* GaAlB2N4 (space group P3m1), (11-20) surface, 5.8 Å film: optB88-vdW ionization energy 5.38 eV